Relaxed structures from a DFT study of N on C's site at the perfect screw dislocation in SiC (F-43m)

They can include metastable forms and reference structures, such as a clean host or a free molecule. Learned potentials proposed many of the starting structures, and made any amorphous part.

The defect in the dipole's cell (C287NSi288, charge +1), relaxed in r2SCAN:
576
Lattice="16.3671 -15.1168 1.5399 15.8743 15.1168 -1.5401 0 0 12.3218" pbc="T T T"
Si 23.153 7.871 -0.748
C 10.64 7.189 -0.566
C 21.36 7.273 -0.591
Si 10.642 5.305 -0.517
Si 12.422 7.83 -0.462
Si 19.551 10.425 -0.46
C 14.235 4.708 -0.381
C 19.582 4.757 -0.44
Si 16.008 5.359 -0.377
C 16 7.244 -0.409
Si 17.779 7.891 -0.439
C 12.419 9.715 -0.433
C 17.77 9.779 -0.397
Si 14.193 10.365 -0.363
Si 14.261 2.823 -0.272
C 14.173 12.25 -0.252
Si 15.937 12.909 -0.221
C 10.924 -0.392 0.049
Si 31.342 0.306 0.019
Si 23.104 0.421 -0.022
C 15.879 14.795 -0.026
Si 4.422 0.368 0.069
C 19.782 -2.79 0.316
Si 10.877 -2.28 0.297
C 4.373 2.249 0.298
Si 27.688 2.782 0.325
Si 21.552 -2.196 0.393
C 25.899 2.117 0.415
C 9.129 -2.991 0.524
Si 6.147 2.868 0.504
Si 9.095 -4.818 0.601
C 6.142 4.756 0.583
C 23.4 -5.342 0.668
Si 24.063 5.347 0.694
C 24.065 7.23 0.738
C 7.285 -5.364 0.841
Si 7.937 5.339 0.816
C 7.942 7.23 0.772
Si 25.188 -4.746 0.912
C 22.259 4.781 0.919
Si 9.737 7.827 0.93
C 25.165 -2.817 0.991
Si 22.26 2.928 0.997
Si 20.463 7.907 0.987
C 20.46 9.796 1.035
Si 5.422 -2.136 1.145
C 8.271 -0.462 1.122
C 9.805 2.145 1.076
C 11.552 4.684 1.068
Si 13.33 5.327 1.134
Si 18.683 5.383 1.109
C 13.321 7.214 1.096
C 18.68 7.268 1.084
Si 15.099 7.861 1.132
Si 11.519 10.342 1.093
C 3.65 -2.8 1.202
Si 26.959 -2.252 1.216
C 20.502 2.226 1.196
Si 11.575 2.796 1.179
C 16.909 4.736 1.173
C 15.089 9.747 1.169
Si 16.865 10.397 1.17
C 15.165 2.194 1.306
Si 16.927 2.852 1.281
C 16.837 12.283 1.284
C 26.85 -0.375 1.46
C 18.764 -0.295 1.525
Si 1.752 0.339 1.55
Si 9.948 0.266 1.463
Si 15.224 0.309 1.512
Si 28.658 0.28 1.547
Si 20.48 0.362 1.462
C 13.476 -0.351 1.558
C 5.318 -0.256 1.577
C 15.409 -12.923 1.749
Si 13.518 -2.236 1.748
Si 17.176 -12.267 1.772
C 17.086 -2.833 1.769
Si 18.845 -2.18 1.793
C 28.599 2.161 1.81
Si 3.474 2.874 1.841
C 17.154 -10.38 1.879
Si 13.575 -9.794 1.916
Si 18.93 -9.735 1.941
Si 15.345 -7.258 1.92
C 15.337 -5.37 1.883
Si 17.11 -4.722 1.884
C 11.756 -2.889 1.853
C 11.79 -10.443 1.981
C 13.566 -7.906 1.955
C 18.925 -7.845 1.968
C 20.706 -5.316 2.019
Si 11.764 -4.773 1.958
C 22.503 -2.786 2.05
Si 8.181 -2.249 2.01
Si 9.985 -7.286 2.121
Si 20.708 -7.211 2.066
C 9.986 -5.408 2.121
Si 22.498 -4.704 2.148
Si 6.998 0.445 2.107
C 7.053 2.309 2.097
Si 24.985 2.809 2.1
C 24.979 4.695 2.161
Si 23.156 7.88 2.332
Si 6.378 -4.695 2.444
C 8.858 4.699 2.43
C 26.105 -5.408 2.469
C 6.386 -2.794 2.539
Si 23.112 0.451 2.493
C 23.175 2.308 2.492
Si 8.859 2.805 2.495
Si 21.364 5.394 2.502
C 10.636 7.207 2.516
C 21.363 7.275 2.492
Si 24.31 -2.251 2.583
C 19.587 4.751 2.636
Si 10.644 5.316 2.563
Si 12.42 7.837 2.618
Si 17.778 7.888 2.641
C 12.411 9.724 2.648
Si 19.549 10.42 2.62
C 27.875 -2.889 2.739
Si 19.596 2.87 2.75
C 14.232 4.703 2.7
Si 16.007 5.355 2.704
C 15.999 7.24 2.671
C 17.769 9.774 2.682
Si 14.189 10.369 2.718
Si 2.728 -2.176 2.808
Si 29.641 -2.236 2.844
C 12.482 2.16 2.782
C 17.832 2.223 2.839
Si 14.254 2.816 2.81
C 14.163 12.256 2.83
Si 15.93 12.911 2.862
C 29.593 -0.351 3.036
C 21.432 -0.262 2.995
Si 12.534 0.279 3.047
Si 17.874 0.341 3.043
C 10.733 -0.375 3.135
C 2.629 -0.293 3.058
C 16.133 -0.322 3.076
Si 26.072 0.269 3.131
Si 31.347 0.307 3.081
Si 4.365 0.359 3.142
C 15.866 14.797 3.059
C 18.075 -12.891 3.29
Si 14.502 -12.301 3.322
C 14.421 -2.866 3.304
Si 16.181 -2.208 3.275
C 14.476 -10.413 3.432
Si 16.254 -9.763 3.428
C 18.016 -5.338 3.45
Si 14.439 -4.752 3.415
C 19.77 -2.801 3.392
Si 10.835 -2.252 3.377
C 4.371 2.251 3.379
Si 27.699 2.797 3.415
C 19.827 -10.357 3.489
C 16.245 -7.874 3.461
Si 12.67 -7.285 3.513
Si 18.023 -7.229 3.491
C 12.667 -5.4 3.484
Si 19.794 -4.697 3.515
Si 21.539 -2.145 3.455
C 24.389 -0.462 3.46
C 25.925 2.145 3.518
Si 10.895 -9.806 3.568
Si 21.607 -9.728 3.629
C 10.89 -7.926 3.616
C 21.606 -7.844 3.638
C 9.047 -2.82 3.6
Si 6.136 2.923 3.595
C 23.404 -5.36 3.749
Si 9.066 -4.743 3.679
C 6.138 4.785 3.671
Si 23.398 -7.249 3.797
Si 24.06 5.343 3.774
C 24.063 7.229 3.815
C 7.28 -5.346 3.922
Si 7.94 5.346 3.899
C 7.942 7.234 3.856
Si 25.217 -4.82 3.989
C 22.265 4.755 4.006
Si 9.736 7.829 4.028
C 25.247 -2.99 4.067
Si 22.269 2.873 4.089
C 11.546 4.675 4.148
Si 20.459 7.905 4.067
C 20.454 9.789 4.116
Si 5.423 -2.158 4.223
C 9.786 2.118 4.178
Si 13.327 5.323 4.214
Si 18.684 5.379 4.188
C 13.32 7.211 4.174
C 18.679 7.264 4.162
Si 15.099 7.86 4.211
C 15.09 9.747 4.247
Si 11.517 10.339 4.186
Si 16.867 10.398 4.248
C 3.649 -2.811 4.28
Si 27.001 -2.281 4.296
C 20.497 2.245 4.29
Si 11.565 2.781 4.266
C 16.909 4.734 4.252
C 15.166 2.193 4.383
Si 16.929 2.85 4.359
C 16.84 12.286 4.362
C 27.042 -0.393 4.544
Si 20.537 0.369 4.523
C 13.475 -0.354 4.605
C 5.259 -0.291 4.634
C 18.782 -0.288 4.61
Si 1.749 0.339 4.641
Si 15.223 0.306 4.573
Si 28.739 0.279 4.63
Si 6.979 0.418 4.623
Si 9.902 0.242 4.721
C 15.409 -12.923 4.826
Si 13.514 -2.24 4.816
Si 17.177 -12.268 4.851
C 11.752 -2.895 4.91
C 17.087 -2.831 4.852
Si 18.85 -2.173 4.869
C 28.619 2.162 4.89
Si 3.473 2.874 4.925
C 17.154 -10.381 4.958
Si 13.578 -9.789 4.999
Si 18.929 -9.737 5.021
C 13.568 -7.903 5.038
C 18.923 -7.85 5.048
Si 15.346 -7.257 5.002
C 15.337 -5.369 4.966
Si 11.762 -4.777 5.026
Si 17.111 -4.721 4.965
C 11.798 -10.433 5.066
Si 20.705 -7.218 5.144
C 20.699 -5.329 5.096
C 22.485 -2.821 5.107
C 24.38 -0.47 5.139
Si 9.983 -7.288 5.183
C 9.983 -5.409 5.17
Si 22.486 -4.714 5.219
C 7.042 2.241 5.156
Si 24.963 2.802 5.18
C 24.97 4.694 5.243
Si 8.175 -2.301 5.268
Si 23.154 7.872 5.413
Si 6.367 -4.709 5.533
Si 24.295 -2.3 5.483
C 8.848 4.692 5.509
C 26.102 -5.407 5.581
C 6.368 -2.822 5.642
C 8.265 -0.47 5.608
C 23.163 2.242 5.597
Si 8.838 2.797 5.574
Si 10.642 5.305 5.644
Si 21.36 5.398 5.573
C 10.64 7.19 5.595
C 21.361 7.274 5.569
C 19.583 4.757 5.72
Si 12.422 7.83 5.699
Si 17.779 7.89 5.721
C 12.418 9.716 5.729
Si 19.551 10.425 5.701
C 27.87 -2.894 5.844
Si 19.593 2.876 5.826
C 14.236 4.708 5.78
Si 16.01 5.357 5.783
C 16.001 7.243 5.751
C 17.771 9.778 5.763
Si 14.193 10.365 5.798
Si 2.733 -2.17 5.887
Si 29.636 -2.239 5.937
C 12.501 2.164 5.863
C 17.829 2.224 5.92
Si 14.263 2.822 5.889
C 14.172 12.251 5.91
Si 15.936 12.909 5.94
Si 26.023 0.244 6.032
C 29.59 -0.354 6.149
C 2.659 -0.286 6.142
C 21.382 -0.292 6.119
Si 12.619 0.28 6.124
Si 17.869 0.34 6.112
Si 23.102 0.421 6.127
C 15.878 14.795 6.136
C 10.926 -0.392 6.211
C 16.116 -0.32 6.156
Si 31.342 0.306 6.181
Si 4.422 0.369 6.23
C 18.073 -12.891 6.372
Si 14.51 -12.296 6.404
C 14.411 -2.861 6.384
Si 16.174 -2.207 6.352
C 14.481 -10.41 6.512
Si 16.256 -9.762 6.508
C 16.246 -7.875 6.541
C 18.015 -5.341 6.53
Si 14.434 -4.749 6.495
C 19.77 -2.811 6.472
Si 10.878 -2.28 6.458
Si 21.541 -2.161 6.528
C 4.373 2.249 6.46
Si 27.689 2.782 6.485
C 19.827 -10.356 6.571
Si 10.888 -9.803 6.649
Si 12.666 -7.281 6.594
Si 18.024 -7.23 6.571
C 12.658 -5.394 6.565
Si 19.793 -4.701 6.592
C 25.905 2.118 6.575
Si 21.606 -9.72 6.719
C 10.881 -7.913 6.696
C 21.607 -7.837 6.723
C 9.129 -2.99 6.685
Si 6.147 2.868 6.665
C 6.142 4.756 6.745
C 23.399 -5.343 6.829
Si 9.096 -4.818 6.762
Si 23.401 -7.239 6.88
Si 24.064 5.349 6.855
C 7.94 7.233 6.935
C 24.065 7.233 6.899
C 7.285 -5.363 7.002
Si 7.936 5.34 6.978
Si 25.185 -4.744 7.073
C 22.26 4.785 7.081
Si 9.736 7.828 7.091
Si 20.464 7.908 7.147
C 25.164 -2.817 7.151
C 9.805 2.145 7.236
Si 22.258 2.928 7.156
C 11.552 4.684 7.229
C 18.681 7.269 7.244
C 20.461 9.797 7.195
Si 5.422 -2.136 7.306
C 8.272 -0.461 7.283
Si 11.575 2.796 7.339
C 16.91 4.736 7.333
Si 13.331 5.327 7.294
Si 18.684 5.384 7.269
C 13.322 7.213 7.257
Si 15.1 7.861 7.292
C 15.09 9.747 7.329
Si 11.517 10.343 7.254
Si 16.865 10.396 7.33
C 3.65 -2.8 7.363
Si 26.955 -2.252 7.376
C 20.494 2.25 7.374
Si 16.929 2.851 7.44
C 16.837 12.283 7.445
C 15.166 2.194 7.467
C 26.847 -0.375 7.62
Si 9.948 0.267 7.624
Si 20.485 0.365 7.609
C 13.478 -0.35 7.721
C 5.318 -0.256 7.738
C 18.756 -0.294 7.699
Si 1.751 0.339 7.711
Si 15.228 0.309 7.673
Si 28.655 0.28 7.708
C 15.409 -12.923 7.91
Si 17.176 -12.267 7.933
C 17.083 -2.834 7.93
Si 13.52 -2.236 7.91
Si 18.846 -2.179 7.943
C 17.154 -10.38 8.04
C 15.336 -5.371 8.044
Si 17.109 -4.723 8.043
C 11.757 -2.888 8.014
C 28.6 2.161 7.971
Si 3.474 2.875 8.002
C 11.792 -10.442 8.142
Si 13.575 -9.794 8.077
Si 18.93 -9.735 8.102
C 13.566 -7.906 8.116
C 18.925 -7.846 8.129
Si 15.345 -7.259 8.08
Si 11.765 -4.773 8.119
Si 20.707 -7.21 8.226
C 20.705 -5.317 8.178
C 22.505 -2.792 8.213
Si 8.182 -2.249 8.171
Si 9.985 -7.285 8.282
C 9.986 -5.407 8.283
Si 22.495 -4.697 8.307
Si 6.998 0.445 8.267
C 7.053 2.309 8.258
Si 24.983 2.807 8.255
C 24.98 4.695 8.322
Si 23.157 7.88 8.493
C 26.103 -5.407 8.63
Si 6.378 -4.695 8.605
Si 23.125 0.449 8.642
C 8.858 4.699 8.591
C 6.386 -2.794 8.7
Si 24.302 -2.25 8.74
C 23.173 2.309 8.654
Si 8.859 2.805 8.656
Si 10.644 5.316 8.724
Si 21.363 5.397 8.662
C 10.636 7.207 8.676
C 21.363 7.277 8.654
C 19.583 4.761 8.804
C 15.999 7.241 8.831
Si 12.42 7.837 8.779
Si 17.778 7.889 8.802
C 12.411 9.724 8.809
C 17.769 9.775 8.843
Si 19.549 10.42 8.781
C 27.872 -2.888 8.901
C 12.482 2.16 8.943
Si 19.591 2.882 8.904
C 14.232 4.703 8.86
Si 16.007 5.355 8.864
Si 14.189 10.369 8.878
Si 2.728 -2.176 8.969
Si 29.639 -2.237 9.006
C 17.832 2.227 9.003
Si 14.254 2.816 8.97
C 14.163 12.256 8.99
Si 15.93 12.911 9.022
C 29.588 -0.351 9.198
C 2.629 -0.293 9.219
C 16.136 -0.321 9.246
C 21.448 -0.257 9.201
Si 12.535 0.279 9.208
Si 17.877 0.345 9.201
Si 31.344 0.307 9.243
C 15.865 14.797 9.219
C 10.733 -0.375 9.296
Si 26.067 0.266 9.291
Si 4.365 0.359 9.303
Si 16.183 -2.208 9.434
C 18.075 -12.891 9.452
Si 14.502 -12.301 9.483
C 14.423 -2.865 9.466
Si 10.835 -2.251 9.538
C 4.371 2.251 9.54
C 14.476 -10.413 9.593
C 19.827 -10.357 9.65
Si 16.254 -9.763 9.589
C 16.245 -7.874 9.622
C 12.667 -5.4 9.645
C 18.015 -5.338 9.61
Si 14.44 -4.751 9.576
C 19.769 -2.8 9.551
Si 21.537 -2.144 9.603
C 24.386 -0.461 9.631
Si 27.698 2.796 9.575
Si 10.895 -9.806 9.728
Si 12.671 -7.284 9.674
Si 18.023 -7.229 9.651
Si 19.793 -4.696 9.671
C 25.923 2.143 9.677
Si 21.607 -9.727 9.79
C 10.89 -7.925 9.777
C 21.606 -7.843 9.8
Si 9.066 -4.742 9.84
C 9.047 -2.82 9.761
Si 6.136 2.923 9.756
C 6.138 4.785 9.832
C 23.401 -5.354 9.913
Si 24.059 5.342 9.932
Si 23.397 -7.246 9.96
C 7.942 7.235 10.016
C 24.063 7.228 9.976
C 7.28 -5.346 10.083
Si 7.94 5.345 10.06
Si 25.216 -4.819 10.15
C 25.244 -2.99 10.228
Si 22.269 2.875 10.24
C 22.263 4.754 10.168
Si 9.737 7.828 10.189
Si 20.459 7.906 10.229
C 9.786 2.118 10.339
C 11.546 4.675 10.309
C 13.32 7.211 10.335
C 18.678 7.267 10.325
C 20.453 9.79 10.278
Si 11.518 10.339 10.347
C 3.65 -2.81 10.441
Si 5.423 -2.158 10.384
Si 11.565 2.781 10.426
C 16.908 4.736 10.414
Si 13.327 5.323 10.375
Si 18.681 5.384 10.351
Si 15.099 7.86 10.371
C 15.09 9.747 10.408
Si 16.867 10.398 10.409
Si 26.998 -2.283 10.457
C 15.165 2.194 10.545
C 20.496 2.25 10.456
Si 16.926 2.853 10.519
C 16.84 12.286 10.522
C 27.032 -0.393 10.71
Si 15.221 0.308 10.735
Si 20.528 0.392 10.657
C 13.474 -0.354 10.767
C 5.259 -0.291 10.795
C 18.803 -0.286 10.791
Si 1.749 0.339 10.802
Si 28.734 0.278 10.793
Si 6.979 0.417 10.784
Si 9.901 0.242 10.882
C 15.409 -12.923 10.987
Si 17.176 -12.268 11.012
C 17.092 -2.828 11.015
Si 13.515 -2.239 10.978
Si 18.855 -2.174 11.025
C 17.154 -10.381 11.119
C 15.339 -5.367 11.127
Si 17.113 -4.719 11.125
C 11.752 -2.895 11.071
C 28.617 2.162 11.051
Si 3.473 2.875 11.086
C 11.798 -10.434 11.227
Si 13.578 -9.789 11.16
Si 18.93 -9.736 11.182
C 13.569 -7.902 11.199
C 18.923 -7.848 11.209
Si 15.347 -7.256 11.163
Si 11.763 -4.777 11.187
Si 9.983 -7.289 11.344
Si 20.705 -7.217 11.305
C 9.983 -5.41 11.331
C 20.699 -5.324 11.257
C 22.479 -2.798 11.28
C 24.355 -0.475 11.298
C 7.042 2.241 11.316
Si 24.961 2.793 11.334
Si 22.484 -4.711 11.384
Si 8.175 -2.301 11.428
C 24.964 4.686 11.404
Si 24.3 -2.304 11.647
C 26.102 -5.407 11.742
Si 6.367 -4.709 11.694
Si 8.839 2.797 11.734
C 8.849 4.691 11.67
Si 21.359 5.398 11.733
C 6.368 -2.822 11.803
C 8.264 -0.471 11.769
C 23.145 2.225 11.756
C 27.87 -2.895 12.004
Si 2.734 -2.17 12.048
C 12.499 2.164 12.024
Si 19.587 2.879 11.986
Si 29.637 -2.24 12.098
C 17.827 2.226 12.081
Si 26.023 0.246 12.201
C 29.59 -0.354 12.309
C 2.66 -0.286 12.303
C 16.117 -0.319 12.317
N 21.378 -0.278 12.293
Si 12.617 0.28 12.285
Si 17.865 0.345 12.276
C 18.073 -12.891 12.533
C 14.413 -2.861 12.545
Si 16.175 -2.206 12.514
Si 14.51 -12.296 12.565
C 14.481 -10.41 12.673
C 19.827 -10.355 12.731
Si 16.257 -9.761 12.669
C 16.248 -7.872 12.702
Si 18.026 -7.228 12.732
C 12.658 -5.395 12.726
C 18.02 -5.334 12.692
Si 14.434 -4.749 12.657
Si 10.887 -9.806 12.809
Si 12.665 -7.282 12.755
Si 19.799 -4.701 12.756
Si 21.606 -9.72 12.88
C 10.879 -7.916 12.857
C 21.607 -7.836 12.884
Si 23.402 -7.24 13.041
